Simulation summary

| Formula | Symmetry | System | Functional | Remark | ΔE_f [eV] |
|---|---|---|---|---|---|
| rhombohedral Zn₃SrSb₃ | R3̄ | neutral Zn on the Sb site, 28-atom cell, from the pure elements | hybrid DFT (HSE06) | doubtful: it includes the strain energy of another functional's geometry | 0.89 |